Computed values

Q: What does DFT (r2SCAN) give for an F interstitial at the Σ3(111)[1-10] symmetric tilt boundary in CaF2-type NiSi2 (one solute atom per 0.88 nm²) (remark: not checked against measurements)?
A: The ground-state-site segregation energy from an interstitial site in bulk NiSi2 (negative if energetically favourable) is -1.64 eV.